Computed values

tetragonal CoPtFeMn in #99, (110) surface plane, 6.1-Å-thick slab; PBE; surface energy: 1.9 J/m2
orthorhombic AuK3Ge4 in #59; LDA; calculated widest gap near the Fermi level: 0.752 eV; calculated gap between filled and empty levels: 0.752 eV
rhombohedral bismuth in #166, (11-20) surface plane, 9.2-Å-thick slab; PBE; work function: 4.0 eV; vs experiment: Bi (A7, R-3m): work function = 4.28 eV (thermionic)
B20-type rhodium germanide, (001) surface plane, 7.3-Å-thick slab; PBEsol; density of states within about 0.2 eV of the Fermi level: 0.603 states/eV per atom
karrooite (magnesium dititanate) in #63, (001) surface plane, 5.0-Å-thick slab; PBEsol; ionization energy: 6.0 eV
mohite (dicopper tin trisulfide), (010) surface plane, 17.2-Å-thick slab; HSE06; calculated smallest direct gap: 0.879 eV
wurtzite GaN in P63mc, (10-10) surface, 8.3 Å film; RPBE; ionization energy: 5.5 eV; vs experiment: GaN (P63mc): ionisation energy = 7.5 eV (p-type; sum of electron affinity and band gap)
hcp yttrium, (0001) surface plane, 8.4-Å-thick slab; PBEsol; density of states within about 0.2 eV of the Fermi level: 2.208 states/eV per atom
CuPt-ordered In0.5Al0.5P in #160, (11-20) surface plane, 8.0-Å-thick slab; GLLB-SC; calculated smallest direct gap: 2.908 eV; vs experiment: In0.5Al0.5P (alloy, F-43m): smallest direct gap = 2.61 eV (film, 6e+17 carriers per cm³, p-type cladding layer in laser structure, photoreflectance)
β-molybdenum diboride, Va_B^0 (site 1 of 2), supercell of 24 atoms; r2SCAN; mean outward shift of the defect site's first shell of neighbours: 0.099 Å; largest shift of a host atom: 0.102 Å
indium, (001) thin film, with a thickness of about 9 Å; LDA; density of states within about 0.2 eV of the Fermi level: 0.593 states/eV per atom
K in Im-3m, (111) surface, 12.2 Å film; PBE+D2 (remark: doubtful: it includes the strain energy of another functional's geometry); surface energy: 0.1 J/m2; vs experiment: K (bcc, Im-3m): mean surface energy = 0.149 J/m²
tetragonal tantalum phosphide in #109; r2SCAN; volume: 16 Å³/atom
L21 CrCo2Si, Cr_Co^0, supercell of 32 atoms; LDA (remark: doubtful); density of states within about 0.4 eV of the Fermi level: 0.809 states/eV per atom; spin polarisation near the Fermi level: 48.62 %; net spin moment of the cell: 28.89 μB; largest spin moment on one atom: 1.844 μB
L10 CuNi, (110) surface plane, 10.5-Å-thick slab; LDA; work function: 5.2 eV
trigonal AlGa2In3N6 in #156; PET-OMat-S (machine-learned potential); elastic constant C44: 63.34 GPa; Poisson's ratio (Hill average): 0.275; Vickers hardness (empirical estimate): 11.22 GPa